Compound & Space group & Case & Method & Remark & Result \\
\hline
Ti3In & - & (001) film, about 10 Å thick ({10-10} on the underlying hexagonal axes), with Al for the outermost In & DFT (LDA) & - & N(E) within ~0.2 eV of E_F 1.187 states/eV per atom \\
Ti4AuC2As & P-6m2 & (11-20) surface, film thickness 4.6 Å & r2SCAN+SOC & - & N(E) within ~0.2 eV of E_F 0.590 states/eV per atom \\
TaNi5 & Cmmm & - & DFT-PBEsol & - & N(E) within ~0.2 eV of E_F 0.806 states/eV per atom; G_H 101.5 GPa; E_Hill 266.5 GPa; Poisson's ratio (Voigt–Reuss–Hill average) 0.313; speed of sound (longitudinal, polycrystalline) 5.687 km s⁻¹; speed of sound (shear waves, polycrystal) 2.968 km s⁻¹ \\
Zr6SiSb2 & P-62m & - & DFT-HSE06 & - & N(E) within ~0.2 eV of E_F 0.276 states/eV per atom \\
Pd2CuSn4 & R-3m & - & vdW-DF3-opt1 & - & N(E) within ~0.2 eV of E_F 0.379 states/eV per atom \\
manganese(IV) oxide & - & (001) slab, thickness ~10 Å, Se replacing the outermost O atoms & BEEF-vdW & - & N(E) within ~0.2 eV of E_F 0.392 states/eV per atom; spin polarization near the Fermi level 12.99 %; largest atomic spin magnetic moment 2.903 Bohr magnetons \\
Cu2PSe4 & I-42m & (101) surface, film thickness 14.5 Å & MS-B86bl & - & N(E) within ~0.2 eV of E_F 0.848 states/eV per atom \\
Ca2Pd2Bi & P4/mbm & (100) surface, film thickness 3.9 Å & v2-sregTM & - & N(E) within ~0.2 eV of E_F 0.521 states/eV per atom \\
CoPdNi3 & Cm & (010) surface, film thickness 5.1 Å & DFT-r2SCAN & - & N(E) within ~0.2 eV of E_F 0.932 states/eV per atom; spin polarization near the Fermi level -62.65 %; largest atomic spin magnetic moment 2.183 Bohr magnetons \\
YIrGe & Pnma & (010) surface, film thickness 4.3 Å & DFT-PBEsol & - & N(E) within ~0.2 eV of E_F 0.826 states/eV per atom \\
Co5Si & P4/mmm & (101) surface, film thickness 7.4 Å & DFT-PBEsol & - & N(E) within ~0.2 eV of E_F 1.046 states/eV per atom; spin polarization near the Fermi level -59.98 %; largest atomic spin magnetic moment 1.892 Bohr magnetons \\
MgIn2Ga2 & P4/mbm & (100) surface, 10.8 Å film & DFT-PBEsol & - & N(E) within ~0.2 eV of E_F 0.408 states/eV per atom \\
ScHfCuGa & F-43m & - & DFT-PBEsol & - & N(E) within ~0.2 eV of E_F 0.986 states/eV per atom; mean carrier speed at the Fermi energy 1.977 10⁵ m/s; spin polarization near the Fermi level -4.88 %; G_H 44.65 GPa; E_Hill 118.6 GPa; stiffness matrix element C11 146.2 GPa \\
IrB3 & P-6m2 & - & SG4 & - & N(E) within ~0.2 eV of E_F 0.396 states/eV per atom; mean carrier speed at the Fermi energy 5.871 10⁵ m/s \\
Ni2AuIn4 & - & (10-11) slab, approximately 7 Å thick, indexed in the ordered unit cell, with Ag on the outermost In sites & SOGGA & - & N(E) within ~0.2 eV of E_F 0.548 states/eV per atom \\
Pd8Al & I4/mmm & - & DFT-HSE06 & - & N(E) within ~0.2 eV of E_F 0.783 states/eV per atom \\
V3Mo4 & I4/mmm & (100) surface, film thickness 4.6 Å & r2SCAN+SOC & - & N(E) within ~0.2 eV of E_F 1.070 states/eV per atom \\
Ti3Mo2Al & P4/mmm & (101) surface, 12.1 Å film & optB88-vdW & - & N(E) within ~0.2 eV of E_F 1.057 states/eV per atom \\
Sc2HfGe2 & P4/mbm & (100) surface, film thickness 3.6 Å & DFT-HSE06 & - & N(E) within ~0.2 eV of E_F 0.772 states/eV per atom \\
Rh4InSn6 & I-42m & (001) surface, film thickness 4.8 Å & WC & - & N(E) within ~0.2 eV of E_F 0.518 states/eV per atom \\
CaMnFeSi2 & I-4m2 & (100) surface, 7.7 Å film & DFT-r2SCAN & - & N(E) within ~0.2 eV of E_F 0.523 states/eV per atom; largest atomic spin magnetic moment 3.496 Bohr magnetons \\
Cu5In & P-62m & (10-10) surface, film thickness 4.0 Å & DFT-HSE06 & - & N(E) within ~0.2 eV of E_F 0.281 states/eV per atom \\
AgGa2Al3 & C2/m & (010) surface, film thickness 8.7 Å & DFT-PBEsol & doubtful & N(E) within ~0.2 eV of E_F 0.332 states/eV per atom \\
Hf3Ti2In & - & (010) slab, film thickness ca. 13 Å, Miller indices {110} in the underlying tetragonal lattice, Zr substitution at the outermost Ti positions & DFT-PBEsol & - & N(E) within ~0.2 eV of E_F 1.149 states/eV per atom; spin polarization near the Fermi level 4.62 %; largest atomic spin magnetic moment 0.129 Bohr magnetons \\